A two-dimensional structure of HfZrSe₃Te in C2/m, no. 12 (1L) was studied in rVV10, where its formation energy per atom equals -1.1 eV per atom.
Neutral B in an interstitial position in Zr₄CuC₂ in Cmcm, no. 63 (28-atom host supercell, chemical potentials taken from the elemental phases) was studied in rev-vdW-DF2 (remark: doubtful: it includes the strain energy of another functional's geometry), where its defect formation enthalpy ΔH_f equals 1.0 eV.
caesium hexachloroantimonate in R3̄, no. 148 was studied in GW (G₀W₀@r²SCAN), where its calculated energy separation between the highest filled and lowest empty states equals 4.817 eV.
Within HSE, the (1 0 0) surface of SrRuAgP in P4/nmm, no. 129 (thickness t = 7.9 Å) (remark: doubtful: it includes the strain energy of another functional's geometry) is found to have a surface formation energy of 1.2 J/m².
Within HISS, a neutral Hf vacancy (15-fold site) in Hf10PtSb5 in C2 (32-atom cell) is found to have a density of states within about 0.4 eV of the Fermi energy of 0.494 states/eV per atom.
The (110) surface of VMn2Co in Fm-3m (4.0 Å film) was studied in GGA-PBEsol (remark: doubtful: two programs disagree under PBEsol), where its density of states within about 0.2 eV of the Fermi energy equals 1.156 states/eV per atom.
Within GGA-PBEsol, neutral H in an interstitial position in CrIr₂Zn in P4/mmm, no. 123 (32-atom host supercell, chemical potentials taken from the elemental phases) is found to have a defect formation enthalpy ΔH_f of 0.1 eV.
Within r²SCAN+D3(BJ), an I substitutional on S (site 4 of 4) in bismuth disulfide in C2/m, no. 12 (on 1 of 24 sublattice sites) is found to have a total spin magnetic moment of the cell of 1 μB and a maximum site-projected spin moment of 0.509 μB.
The (100) surface of La2Ni2Sn in P4/mbm (7.5 Å film) was studied in HSE, where its workfunction equals 2.5 eV.
Within GGA-PBEsol, BaBi₂O₆ in P3̄1m, no. 162 is found to have a formation energy per atom of -1.4 eV per atom.
Within HSE, LiPtSn in F4̄3m, no. 216 is found to have a calculated band gap E_g of 0.0 eV.
A (11-20) film of MgZnIn (about 9 Å thick) was studied in vdW-DF3-opt1, where its workfunction equals 4.2 eV.
Neutral Co on the Zr site in Zr₄Co₇Ge₆ in Im3̄m, no. 229 (34-atom host supercell, chemical potentials taken from the elemental phases) was studied in PET-OMat-S (machine-learned potential), where its defect formation enthalpy ΔH_f equals 3.1 eV.
CrMnSe4 in P2/m was studied in rVV10, where its density of states within about 0.2 eV of the Fermi energy equals 0.385 states/eV per atom, its spin polarisation near the Fermi level equals 62.89 %, its Hill-averaged shear modulus G_H equals 21.11 GPa, its Hill Young's modulus E_H equals 54.86 GPa, its maximum site-projected spin moment equals 3.035 μB and its polycrystalline Poisson's ratio ν (Hill average) equals 0.300.
scandium(I) chloride in R3̄m, no. 166 was studied in LDA (VWN), where its calculated band gap E_g equals 0.0 eV.
Within TM, a Pd substitutional on Ir in ScIrO₄ in P2₁/c, no. 14 (on 1 of 8 sublattice sites) is found to have a density of states within about 0.4 eV of the Fermi energy of 0.566 states/eV per atom.
Within r²SCAN, the neutral Zr vacancy in ZrNbW₄ in F4̄3m, no. 216 (24-atom host supercell, chemical potentials taken from the elemental phases) is found to have a defect formation enthalpy ΔH_f of 5.7 eV.
YZrCo₂ in P4/mmm, no. 123 was studied in LDA (remark: doubtful), where its avg. Fermi velocity v_F equals 2.769 10⁵ m/s.
A B substitutional on N in Ba₃CrN₃ in P6₃/m, no. 176 (on 1 of 12 sublattice sites) was studied in HSE, where its substitution energy E_sub equals 3.7 eV.
Within HSE, Pt3Ni5 in P4/mmm is found to have a density of states within about 0.2 eV of the Fermi energy of 0.452 states/eV per atom, a spin polarisation near the Fermi level of -48.08 % and a maximum site-projected spin moment of 1.232 μB.
Within GGA-PBEsol, neutral Zr on the Cu site in ZrNiCuAl in P3̄m1, no. 164 (32-atom simulation cell) is found to have a density of states within about 0.4 eV of the Fermi energy of 0.604 states/eV per atom.
Within GGA-PBEsol, BaPtGa₃ in I4mm, no. 107 is found to have a formation energy per atom of -0.7 eV per atom.
Within LC-ωPBE, the neutral Y vacancy (7-fold site) in Y₂MnS₄ in Cmc2₁, no. 36 (28-atom simulation cell) (remark: not the ground state) is found to have a calculated energy separation between the highest filled and lowest empty states of 3.844 eV, a total spin magnetic moment of the cell of 17 μB and a maximum site-projected spin moment of 4.556 μB.
The (0 0 1) surface of MgZnSi₂O₆ in C2/c, no. 15 (thickness t = 7.4 Å) was studied in HSE, where its E_vac − E_CBM equals 3.0 eV.
Within GGA-PBEsol, a Co substitutional on Ru (next to 11 Cu and 1 Ru) in Ru₃Cu₈ in C2/m, no. 12 (on 1 of 9 sublattice sites) is found to have a density of states within about 0.4 eV of the Fermi energy of 1.001 states/eV per atom, a spin polarisation near the Fermi level of -7.44 %, a total spin magnetic moment of the cell of 3.227 μB and a maximum site-projected spin moment of 1.512 μB.
Within vdW-DF2, a P substitutional on Se (6-fold site) in Bi₈Se₃ in C2/m, no. 12 (on 1 of 9 sublattice sites) (remark: doubtful) is found to have a substitution energy E_sub of 1.1 eV.
AuAsTe in C2/m, no. 12 was studied in TM (remark: doubtful: it includes the strain energy of another functional's geometry), where its formation energy per atom equals 0.1 eV per atom.
Within mBEEF, Li₂TlICl₂ in I4̄2m, no. 121 is found to have an average volume per atom of 28 Å3/atom.
Zr₃PdZn₂ in P4/mmm, no. 123 was studied in optB88-vdW, where its density of states within about 0.4 eV of the Fermi energy equals 0.802 states/eV per atom.
Within HSE, the (101̄1) surface of BaCaBiBr in R3̄m, no. 166 (thickness t = 13.5 Å) is found to have a surface formation energy of 0.4 J/m².
The neutral Ni vacancy (site 4 of 5) in Mn₂FePdNi₈ in Amm2, no. 38 (24-atom simulation cell) was studied in WC, where its density of states within about 0.4 eV of the Fermi energy equals 1.004 states/eV per atom, its spin polarisation near the Fermi level equals -17.39 %, its total spin magnetic moment of the cell equals 29.12 μB and its maximum site-projected spin moment equals 3.377 μB.
SrCa2Zn9 in R-3m was studied in PET-OMat-S (machine-learned potential), where its K_0 equals 49 GPa.